Computed values

At the r²SCAN level, Au12In3Ga in P4/mmm, tetragonal shows a nearest neighbours (Au–Au) of 2.87 Å, a nearest neighbours (Au–Ga) of 2.87 Å and a nearest neighbours (Au–In) of 2.96 Å.

At the r²SCAN level, Ca2MgZn4Al3 in P-4m2, tetragonal shows an interband ε2 (0.5 eV) of 50, an interband ε2 (0.75 eV) of 32, an interband ε2 (1 eV) of 16, an interband ε2 (1.25 eV) of 16, an interband ε2 (1.5 eV) of 15 and an interband ε2 (2 eV) of 18.

According to r²SCAN+rVV10, Eu(SH)I in P6_3mc, hexagonal has an electron density of states mass of 0.93 m_e, an effective density of conduction states at 300 K of 2.3e+19 per cm³, a distance to the next conduction band of its spin of 0.66 eV, a distance to the conduction bottom of the other spin of 0.32 eV, a hole mass of 37 m_e and a hole density of states mass of 27 m_e.

According to r²SCAN, TiPdAuZn in F-43m, cubic has an electrons per atom (filled shells, Zn 3d) of 10 and a band centre from the Fermi level (filled shells, Zn 3d) of -7.56 eV.

According to r²SCAN, WMnRhIr in Pmmm, orthorhombic has an elastic constant (C11) of 460 GPa, an elastic constant (C12) of 201 GPa, an elastic constant (C13) of 189 GPa, an elastic constant (C22) of 330 GPa, an elastic constant (C23) of 157 GPa and an elastic constant (C33) of 320 GPa.

At the r²SCAN level, MoAs4 in C2/c, monoclinic shows a resistivity times mean free path along worst axis of 113 ×10⁻¹⁶ Ω m².

At the r²SCAN level, ZnZrNb2O8 in P2, monoclinic shows a bulk over shear modulus of 2.99, a longitudinal sound speed of 6.55 km/s, a transverse sound speed of 3.15 km/s, a mean sound speed of 3.54 km/s, a Debye temperature of 465 K and a minimum lattice thermal conductivity of 1.4 W/(m K).

At the r²SCAN+rVV10 level, CsCeCl5 in C2/c shows a distance to the next valence band of 0.00 eV.